Simulation summary

We ran r²SCAN on Au₄IrRh₃La₈ (R-3m) and found that its hyperbolic bandwidth is 0.00 eV and its mean imaginary part of the interband dielectric function from 800 to 2500 nm is 25.
When SnGaPt₂ (P-6m2) is calculated with r²SCAN, the hyperbolic bandwidth is 0.28 eV and the mean imaginary part of the interband dielectric function from 800 to 2500 nm is 9.0.
We ran r²SCAN on Cu₂La₂Sr (P4/mbm) and found that its hyperbolic bandwidth is 0.00 eV and its mean imaginary part of the interband dielectric function from 800 to 2500 nm is 39.
We ran r²SCAN on CaMgCuGa (C2/m) and found that its hyperbolic bandwidth is 0.00 eV and its mean imaginary part of the interband dielectric function from 800 to 2500 nm is 37.
When Hf2AuAl2 (C2/m) is calculated with r²SCAN, the hyperbolic bandwidth is 0.00 eV and the mean imaginary part of the interband dielectric function from 800 to 2500 nm is 38.
When Al₄AuRhY₂ (Amm2) is calculated with r²SCAN, the hyperbolic bandwidth is 0.00 eV and the mean imaginary part of the interband dielectric function from 800 to 2500 nm is 26.
When Ti4Nb4Ir (I4/mmm) is calculated with r²SCAN, the hyperbolic bandwidth is 0.00 eV and the mean imaginary part of the interband dielectric function from 800 to 2500 nm is 60.
When SnAu₂Ca₂ (Immm) is calculated with r²SCAN, the hyperbolic bandwidth is 0.00 eV and the mean imaginary part of the interband dielectric function from 800 to 2500 nm is 38.
When Zr2TiPt (P4/mmm) is calculated with r²SCAN, the hyperbolic bandwidth is 0.00 eV and the mean imaginary part of the interband dielectric function from 800 to 2500 nm is 45.
We ran r²SCAN on Mg₇La₂ (R-3m) and found that its hyperbolic bandwidth is 0.00 eV and its mean imaginary part of the interband dielectric function from 800 to 2500 nm is 45.
When MgRh2Zn3 (P21/m) is calculated with r²SCAN, the hyperbolic bandwidth is 0.00 eV and the mean imaginary part of the interband dielectric function from 800 to 2500 nm is 30.
We ran r²SCAN on Ni₂Y₃Ge₂ (Immm) and found that its hyperbolic bandwidth is 0.00 eV and its mean imaginary part of the interband dielectric function from 800 to 2500 nm is 32.
When Al₄Ga₃Ca (P4/mmm) is calculated with r²SCAN, the hyperbolic bandwidth is 0.02 eV and the mean imaginary part of the interband dielectric function from 800 to 2500 nm is 30.
We ran r²SCAN on CuAl (P4/nmm) and found that its hyperbolic bandwidth is 0.00 eV and its mean imaginary part of the interband dielectric function from 800 to 2500 nm is 39.
When Al₄Ga₄Mg₃ (Immm) is calculated with r²SCAN, the hyperbolic bandwidth is 0.00 eV and the mean imaginary part of the interband dielectric function from 800 to 2500 nm is 66.
We ran r²SCAN on Sc₅GeO₅ (C2/m) and found that its hyperbolic bandwidth is 0.41 eV and its mean imaginary part of the interband dielectric function from 800 to 2500 nm is 3.0.